DFT results

rhombohedral AgCu3Ni2Sn2 (space group R-3m, no. 166), (11-20) facet, 6.4 Å film; LDA; WF 4.89 eV
hexagonal TiCo3 (space group P63/mmc, no. 194); PBEsol+DMFT; max. long-lived d moment (PM state) 0.405 μB; maximum short-time (τ = 0) d-shell moment 1.617 μB; effective mass enhancement 1.669